With r2SCAN+rVV10, we obtain for La$_6$Sb$_3$P$_2$Te (space group C2/m, #12) a formation energy from the elements of -1.68 eV per atom.